Calculated properties

Within r2SCAN meta-GGA, an O dangling bond (backed by one Si) with added H near the interface of SiO2 on Si(001) (4.0 Å into the a-SiO2 from interface 1) (remark: one site in one model; a lower structure may be missing; the defect moves or rebonds away from this site; the same calculation in HSE06 missed its lab check) is found to have a binding energy (positive if bound) relative to interstitial H 2.3 Å into the amorphous SiO2 (Fermi level at the CBM of Si) of 2.34 eV.